At the B2GP-PLYP-D3(BJ)//ωB97X-D3(BJ) level, gaseous MoCp2Me (name: bis(cyclopentadienyl)(methyl)molybdenum) (remark: not checked against measurements) shows a vertical ionization energy of 5.95 eV, a vertical electron affinity of 0.62 eV, an adiabatic electron affinity of 0.88 eV and an anion vertical detachment energy of 0.99 eV.
At the transition-state theory on RPBE with r2SCAN+rVV10's prefactor level, a gadolinium adatom on silver (111) (remark: the same calculation in r2SCAN+rVV10 missed its lab check on barriers; only a scale, as the barrier is under 3 kT) shows a rate per path of hopping in the easiest direction (25 °C) of 7.8e+11 s⁻¹, a rate per path of hopping in the easiest direction (100 °C) of 8.4e+11 s⁻¹, a rate per path of hopping in the easiest direction (250 °C) of 9.1e+11 s⁻¹ and a rate per path of hopping in the easiest direction (400 °C) of 9.5e+11 s⁻¹.